Calculated properties

| Compound | Space group | System | Functional | Remark | Result |
|---|---|---|---|---|---|
| trigonal InGaAl₄N₆ | P3m1, No. 156 | neutral Al vacancy (site 2 of 4), supercell of 36 atoms | PBEsol | doubtful: the moment doesn't fit the electron count, so bands are partly filled on this k-mesh | theoretical widest gap near the Fermi level 0.703 eV; theoretical gap between filled and empty levels 0.000 eV |
| monoclinic ordered NiGe₀.₅Si₀.₅(010) slab | P2₁/m, No. 11 | 3.4 Å thin film | PBEsol | doubtful | density of states within about 0.2 eV of the Fermi level 0.322 states/eV per atom |
| orthorhombic Li₂NiO₂ | - | - | PBE0 | - | theoretical widest gap near the Fermi level 4.592 eV; theoretical gap between filled and empty levels 4.592 eV |
| hexagonal TaSi | P6₃/mmc, No. 194 | - | LDA | - | energy of formation 0.29 eV per atom |
| monoclinic SnPtS₄ | C2/m, No. 12 | - | PBE+D3(BJ) | - | energy of formation -0.50 eV per atom |
| rock-salt YSe | Fm-3m | - | PBE | - | density of states within about 0.4 eV of the Fermi level 0.523 states/eV per atom |
| hexagonal Mg₃Au(0001) slab | P6₃/mmc, No. 194 | 8.5 Å thin film | r2SCAN+rVV10 | doubtful | density of states within about 0.2 eV of the Fermi level 0.378 states/eV per atom |
| orthorhombic ordered CdS₀.₇₅Te₀.₂₅ | Amm2, No. 38 | I at the S position (site 2 of 2), 16.7% I doping | PBE | - | lattice constant a 4.427 Å; lattice constant b 8.772 Å; lattice constant c 12.57 Å; mean distance from the doped site to its 4 nearest neighbours 3.061 Å; change in volume per atom 7.216 % |